Al₄CdP₄Se (R3m) by r2SCAN shifted to the HSE06 gap -> n(0) 2.66, high-frequency dielectric constant 7.06, n(589 nm) 2.84, long-wavelength Δn 0.068, birefringence at 589 nm 0.084, threshold energy for direct absorption of 1 per micrometer 3.17 eV
NbSn₂Cl₈ (C2/m) by r2SCAN+rVV10 shifted to the HSE06 gap -> n(0) 2.11, high-frequency dielectric constant 4.43, n(589 nm) 2.21, long-wavelength Δn 0.071, birefringence at 589 nm 0.162, threshold energy for direct absorption of 1 per micrometer 1.73 eV